Compound  Space group  Case  Method  Remark  Result  experiment
Hf2TiMoSi4  Pm  +1% biaxial strain in the (001) plane  r2SCAN meta-GGA  -  length of lattice vector a 5.126 Å; cell length b 3.752 Å; c lattice constant 6.576 Å; volumetric mass density 8.050 g/cm3; average nearest-neighbor distance ⟨dNN⟩ 2.525 Å; minimum distance from Mo to its nearest neighbors 2.631 Å  -
ScZnAlO4  R3m  -2% biaxial strain in the (0001) plane  PET-MAD-S 1.6 (machine-learned potential)  -  volume 11 Å3/atom  -
FeNiSi4  R-3m, No. 166  -  GGA-PBE  -  heat of formation -0.4 eV atom⁻¹  -
K2AuYCl6  Fm-3m, No. 225  -  LAK  doubtful  conduction-band effective mass 0.43 mₑ  -
Zn2As2O7  C2/m, No. 12  -  GGA-PBEsol  -  calculated lowest direct band-gap energy E_dir 2.008 eV  -
InGaSe2  -  sheet  GGA-PBE  doubtful  CBM depth below vacuum 4.6 eV  -
Ba2CoNiSe4  P4mm, No. 99  -  r2SCAN meta-GGA  -  electronic DOS in a window of about ±0.2 eV centered on the Fermi energy 0.573 states/eV per atom; degree of spin polarisation around EF -12.95 %; max. atomic spin moment ms 1.740 Bohr magnetons  -
BO2N  -  sheet, +1% in-plane uniaxial strain perpendicular to the shortest lattice vector, other dimensions fixed  GLLB-SC  -  calculated lowest direct band-gap energy E_dir 1.830 eV  -
In3P2As  Pmm2, No. 25  -1% (001) biaxial strain  r2SCAN meta-GGA  -  E_strain 1.495 meV per atom; average in-plane stress (σxx + σyy)/2 (tensile > 0) -0.903 GPa  -
Au3In2  P-3m1  -1% biaxial strain in the (0001) plane  MACE-MPA-0 (machine-learned potential)  -  E_strain 1.409 meV per atom; average in-plane stress (σxx + σyy)/2 (tensile > 0) -1.024 GPa  -
BaS  P6_3/mmc, No. 194  initial structure: wurtzite  r2SCAN meta-GGA  -  energy relative to the rock-salt phase 136.7 meV per atom  -
Mo2S3  P21/m  +2.4% biaxial strain in the (100) plane  GGA-PBE  -  electronic DOS in a window of about ±0.2 eV centered on the Fermi energy 0.481 states/eV per atom; E_strain 10.57 meV per atom; average in-plane stress (σxx + σyy)/2 (tensile > 0) 4.224 GPa  -
SnSi4C5  P3m1  +4.5% uniaxial strain along [11-20]  rSCAN  -  orientationally averaged effective hole mass (harmonic average) 0.588 mₑ  -
La2NiSnO6  P4/mmm, No. 123  at 6 GPa  rev-vdW-DF2  -  magnetic moment per atom 0.1 μB/atom  -
hcp La  -  -  DFT-LDA  without LO-TO splitting  highest-frequency Γ mode without LO–TO splitting 87 1/cm  -
PtNi4  C2/m, No. 12  ferromagnetic  GGA-PBE  doubtful: it includes the strain energy of another functional's geometry  heat of formation 0.0 eV atom⁻¹  -
dolomite CaMgC2O6  -  -  GGA-PBEsol  -  calculated electronic band gap 5.0 eV  -
VMoSe3Te  P3m1, No. 156  -  GGA-PBE  doubtful  electronic DOS in a window of about ±0.2 eV centered on the Fermi energy 0.215 states/eV per atom; degree of spin polarisation around EF -35.84 %  -
D03 Ni3Sb  -  -  GGA-PBE  -  heat of formation -0.1 eV atom⁻¹  Ni3Sb (δ, Pmmn): formation enthalpy -75.3 kJ/mol, or -0.195 eV/atom
SnGeO4  I-4m2, No. 119  under uniaxial strain of -1.2% in the [001] direction  HSE06@PBE  -  calculated electronic band gap 2.7 eV  -
GeSnBr2I2  R3m  -1.2% uniaxial strain along [1-100]  rev-vdW-DF2  -  E_strain 0.458 meV per atom; axial stress under uniaxial loading (tensile positive) -0.329 GPa  -
FeCoPd2  Pmmm  -  SevenNet-0 (machine-learned potential)  -  shear modulus (VRH average) 39.13 GPa; E_Hill 105.6 GPa; VRH Poisson's ratio 0.349; aggregate compressional wave velocity VP 4.112 km/s; transverse acoustic velocity vT in polycrystalline form 1.978 km/s; Debye temperature ΘD from the average sound velocity 277.4 K  -
Ba2HfZrO6  P4/mmm  -  GGA-PBE  doubtful: it includes the strain energy of another functional's geometry  heat of formation -3.3 eV atom⁻¹  -
HfW3O8  C2/m, No. 12  -  LDA (VWN)  -  calculated electronic band gap 0.0 eV  -